First-principles data

AlGaP2(11-20) surface (space group P3m1, trigonal), 9.7 Å film by LAK -> ionization energy 6.01 eV
corundum-type In2O3 (space group R-3c), (0001) surface, 12.1 Å film by rVV10 -> ionization energy 6.33 eV; vs experiment: In2O3 (Ia-3): ionisation energy = 8.15 eV
SiCO4 (space group C2221), (110) surface, 9.0 Å film by PBE -> ionization energy 8.99 eV
CsO2Rb(100) surface (space group Imm2, orthorhombic), 4.2 Å film by HSE06@PBE -> ionization energy 3.23 eV
BiSbSeTe2 (space group C2/m, monoclinic), 2D form, 1 layer by HSE06@PBE -> ionization energy 5.31 eV
GaAlPSb (space group P3m1), (11-20) surface, 12.3 Å film by SCAN -> ionization energy 4.92 eV
SnSi2Ge3 (space group Imm2), (010) surface, 6.1 Å film, hydrogen-capped by PBE -> ionization energy 4.35 eV
neighborite (F3MgNa), (001) surface plane, 8.0 Å film by r2SCAN -> ionization energy 8.40 eV